DFT results

We ran r2SCAN on LiNi6RhH10 [Cmmm] and found that its shear modulus μ is 61 GPa and its modulus of elasticity in tension is 159 GPa.
We ran r2SCAN on SrGa2P2 [R-3m] and found that its shear modulus μ is 49 GPa and its modulus of elasticity in tension is 119 GPa.
When the scandium nickel hydride Sc3NiH4 [P4/mmm] is calculated with r2SCAN, the shear modulus μ is 56 GPa and the modulus of elasticity in tension is 143 GPa.
We ran r2SCAN on Ga3AlSe4 [P3m1] and found that its shear modulus μ is 15 GPa and its modulus of elasticity in tension is 36 GPa.
When Sr3Se8 [P21/c] is calculated with r2SCAN+rVV10, the shear modulus μ is 16 GPa and the modulus of elasticity in tension is 42 GPa.
We ran r2SCAN on Ca1 Cs1 O8 Re1 W1 [P2/c] and found that its shear modulus μ is 16 GPa and its modulus of elasticity in tension is 42 GPa.
When V2O5 [Cc] is calculated with r2SCAN+D4, the shear modulus μ is 28 GPa and the modulus of elasticity in tension is 68 GPa.
When the cesium aluminum oxide Cs4Al2O5 [Pnma] is calculated with r2SCAN, the shear modulus μ is 14 GPa and the modulus of elasticity in tension is 38 GPa.
We ran r2SCAN on the mercury arsenide HgAs2 [P4_12_12] and found that its shear modulus μ is 22 GPa and its modulus of elasticity in tension is 56 GPa.
When CuPS [Pnma] is calculated with r2SCAN, the shear modulus μ is 44 GPa and the modulus of elasticity in tension is 112 GPa.
We ran r2SCAN+rVV10 on Sr4SnBi4 [P-43n] and found that its shear modulus μ is 16 GPa and its modulus of elasticity in tension is 42 GPa.
When realgar (As4S4) is calculated with r2SCAN+rVV10, the shear modulus μ is 8 GPa and the modulus of elasticity in tension is 20 GPa.
When the terbium iron carbide Tb2Fe17C [C2/m] is calculated with r2SCAN, the shear modulus μ is 80 GPa and the modulus of elasticity in tension is 202 GPa.
When CaAg5Cd [I-4m2] is calculated with PBEsol, the shear modulus μ is 26 GPa and the modulus of elasticity in tension is 70 GPa.
We ran r2SCAN on the tungsten boride WB [Pnma] and found that its shear modulus μ is 155 GPa and its modulus of elasticity in tension is 407 GPa. When WB (β, orthorhombic Bf CrB-type, Cmcm) is measured, the Young's modulus is 608 GPa.
We ran r2SCAN on intermetallic Ti2MoCu [P4/mmm] and found that its shear modulus μ is 39 GPa and its modulus of elasticity in tension is 107 GPa.
When CoSc(BO3)2 [R-3] is calculated with r2SCAN, the shear modulus μ is 109 GPa and the modulus of elasticity in tension is 278 GPa.
When the sodium lanthanum ruthenium oxide NaLa3RuO6 [R-3c] is calculated with PBEsol, the shear modulus μ is 63 GPa and the modulus of elasticity in tension is 167 GPa.
We ran r2SCAN on Ca6 H1 N1 Sn2 [Fm-3m] and found that its shear modulus μ is 41 GPa and its modulus of elasticity in tension is 95 GPa.
When the barium manganese fluoride BaMnF6 [R-3m] is calculated with r2SCAN, the shear modulus μ is 27 GPa and the modulus of elasticity in tension is 71 GPa.
When the scandium molybdenum carbide Sc4Mo5C9 [P-6m2] is calculated with r2SCAN, the shear modulus μ is 122 GPa and the modulus of elasticity in tension is 316 GPa.
When the thallium telluride TlTe [R3m] is calculated with r2SCAN+rVV10, the shear modulus μ is 10 GPa and the modulus of elasticity in tension is 26 GPa.
We ran r2SCAN on the cesium aluminum sulfide CsAlS2 [C2/c] and found that its shear modulus μ is 17 GPa and its modulus of elasticity in tension is 42 GPa.
We ran r2SCAN on the indium titanium niobium oxide InTiNb2O6 [P6_3/mcm] and found that its shear modulus μ is 94 GPa and its modulus of elasticity in tension is 237 GPa.